First-principles data

Calculations on B on Si's site next to S on C's site in 4H-SiC in P63mc (4H polytype, charge 0, spin 1/2, on the hexagonal site of C and the hexagonal site of Si, about Cs symmetry) with PBEsol on HSE06 geometries (remark: the cell is far too small for this state; sensitive to the k-mesh) yield a total spin population on the B atoms of 0.00 electrons, a total spin population on the C atoms of 0.28 electrons, a total spin population on the S atoms of 0.02 electrons and a total spin population on the Si atoms of 0.70 electrons.
Calculations on the Mg$_{\mathrm{B}}$-Mg$_{\mathrm{B}}$ complex in hexagonal BN (in the -1 charge state with spin 1/2, roughly C1 point symmetry, at the measured lattice) with r2SCAN on HSE06 geometries (remark: this charge is never the stable one) yield a total spin population on the B atoms of 0.01 electrons, a total spin population on the Mg atoms of 0.01 electrons and a total spin population on the N atoms of 0.98 electrons.